At the rev-vdW-DF2//r2SCAN+rVV10 level, H2 adsorbed on a full inhibitor layer of aniline (bound by aniline → C6H6N* + ½ H2; 1.9 per nm²) on bare Ru(0001) slab (1.57 nm² of surface per supercell) (remark: r2SCAN+rVV10 missed its lab check on layers' densities and losses) shows a non-dissociative adsorption energy (negative if bound) of -0.40 eV.
According to HSE06 + transition-state theory with a kT/h prefactor, regular O atom near the a-Al₂O₃/a-InGa₃Zn₂O₈ interface (1.2 Å into the amorphous Al2O3 from interface 1, total charge +1, reaction: O-H → H on another O, sought towards the channel's middle) (remark: one path at one site in one model; the reactants have a lower arrangement; not checked against measurements) has a log10 of the ZPE-corrected forward rate constant in s⁻¹ at 125 °C of 8.8 and a log10 of the ZPE-corrected forward rate constant in s⁻¹ at 400 °C of 10.7.
According to rev-vdW-DF2//r2SCAN+rVV10, the reaction NH2* + butanal → N=C4H8* + H2O on non-crystalline Si₃N₄ with 4.3 surface NH₂ and 4.3 surface NH per square nanometer (1.16 nm² of surface per supercell) (remark: r2SCAN+rVV10 missed its lab check on barriers; its edge-sharing tetrahedra may be unusually reactive; one patch of a glass that a learned potential made; the slab has a lower form) has a transition-state energy relative to the adsorbed state of 1.41 eV and an apparent activation energy relative to the separated reactants of 0.78 eV.
According to DFT (LDA), polar orthorhombic (Pca21) HfO2 (stress-free, single domain, axis 1 the long one and 3 along the polarization as counted from fluorite) (remark: not checked against measurements) has a stiffness matrix element C11 of 434 GPa, a stiffness matrix element C22 of 420 GPa, a stiffness matrix element C33 of 404 GPa, a stiffness matrix element C23 of 141 GPa, a stiffness matrix element C13 of 136 GPa and a stiffness matrix element C12 of 174 GPa.